DFT results

rhombohedral Ca4NiO6 in No. 167 / r2SCAN+U / conduction-band effective mass parallel to the ab plane 2.5 m_0 / electron effective mass me* along the c direction 3.1 m_0
hexagonal Zr6GaBi2 in No. 189 / r²SCAN / CIE 1976 lightness 75 / a* 9 / CIELAB b* 5 / CIELAB chroma C* 11
monoclinic MgMnV4O12 in No. 5 / r2SCAN+U / EFG Vzz (Mg) -0.36 ×10²¹ V/m² / Mg quadrupolar asymmetry parameter ηQ 0.47 / Mg quadrupolar coupling magnitude 1.72 MHz / Mg NQR frequency ν_NQR (highest line) 0.496 MHz / EFG Vzz (Mn) -1.77 ×10²¹ V/m² / Mn quadrupolar asymmetry parameter ηQ 0.84
monoclinic Ca2Au2InGa3 in No. 8 / r²SCAN / average atomic basin volume of calcium from Bader analysis 13.8 Å³ / average atomic basin volume of gold from Bader analysis 27.1 Å³ / average atomic basin volume of indium from Bader analysis 24.2 Å³ / average atomic basin volume of gallium from Bader analysis 19.6 Å³
tetragonal La2NiPt3P4 in No. 115 / r²SCAN / average interband contribution to Im(ε) in the 800–2500 nm range 27
triclinic C11H11Cl4N3OPd in No. 2 / r2SCAN+rVV10 / Pd–Cl nearest-neighbor distance 2.31 Å
monoclinic Sr3IrSb3 in No. 12 / r2SCAN+rVV10 / average net Bader charge per Sr atom 1.37 e / average net Bader charge per Ir atom -1.31 e / average net Bader charge per Sb atom -0.93 e
ZrCo3B2 in P6/mmm / r²SCAN / EFG Vzz (Zr) 4.43 ×10²¹ V/m² / Zr quadrupolar asymmetry parameter ηQ 0.00 / Zr quadrupolar coupling magnitude 18.8 MHz / Zr NQR frequency ν_NQR (highest line) 5.65 MHz / EFG Vzz (Co) 2.20 ×10²¹ V/m² / Co quadrupolar asymmetry parameter ηQ 0.34
Na2CaPuO4 in P2/m / r²SCAN / electron effective mass me* along the c direction 3.5 m_0 / electron effective mass along the b axis 5.7 m_0 / effective mass of electrons normal to the (100) plane 19 m_0
monoclinic AgPuO(PO4) in No. 15 / r2SCAN+U / Pu-site μ_spin magnitude (incl. SOC) 3.33 Bohr magnetons / total spin magnetization with SOC 3.84 μB per formula unit
monoclinic Li2InRhO4 in No. 10 / r²SCAN / average atomic basin volume of lithium from Bader analysis 3.2 Å³ / average atomic basin volume of indium from Bader analysis 11.1 Å³ / average atomic basin volume of rhodium from Bader analysis 12.0 Å³ / average atomic basin volume of oxygen from Bader analysis 12.8 Å³
YB12 in Fm-3m / r²SCAN / ωp 5.32 eV / vF,rms 10.7 ×10⁵ m/s / resistivity–mean free path product (ρλ) 18.6 ×10⁻¹⁶ Ω m²
orthorhombic ScCo2AlC in No. 63 / r²SCAN / ΔHf -0.3 eV/atom
orthorhombic AgIn2Te3 in No. 44 / r2SCAN+rVV10 / ΔHf -0.3 eV/atom
triclinic Ag4Mo2O9 in No. 2 / HSE / calculated bandgap energy 0.0 eV
tetragonal Fr3Cu2Cl6 in No. 139 / r2SCAN+rVV10 / ΔHf -1.6 eV/atom
TaMo2Te2Se4 in P3m1 / r2SCAN+rVV10 / calculated SOC-corrected band gap 0.00 eV
triclinic C15H15N3OS in No. 2 / r2SCAN+rVV10 / calculated bandgap energy 2.6 eV
orthorhombic U3Ni4P4 in No. 71 / r²SCAN / Fermi-level DOS projected onto U 6d orbitals (per eV per U atom) 0.45 / Fermi-level DOS projected onto U 5f orbitals (per eV per U atom) 1.88 / Fermi-level DOS projected onto Ni 3d orbitals (per eV per Ni atom) 0.47 / Fermi-level DOS projected onto P 3p orbitals (per eV per P atom) 0.17
hexagonal La3RuAl3Sn2 in No. 189 / r²SCAN / shortest Al–Al bond length 2.73 Å / Ru–Al nearest-neighbor distance 2.78 Å / La–Ru nearest-neighbor distance 2.92 Å / Al–Sn nearest-neighbor distance 3.08 Å
La2CF in R-3m / r²SCAN / ρλ product along the least favorable axis 20.2 ×10⁻¹⁶ Ω m²
YGa2Ge in P4/mmm / r²SCAN / reflectance at 450 nm 70 % / reflectance at 550 nm 69 % / reflectance at 633 nm 68 % / reflectance at 650 nm 69 %
tetragonal Cs2NbCl5F in No. 107 / r2SCAN+rVV10 / average atomic basin volume of cesium from Bader analysis 36.5 Å³ / average atomic basin volume of niobium from Bader analysis 11.7 Å³ / average atomic basin volume of chlorine from Bader analysis 31.2 Å³ / average atomic basin volume of fluorine from Bader analysis 18.7 Å³
Sc3Ni2Zn3 in P-62m / r²SCAN / ΔHf -0.4 eV/atom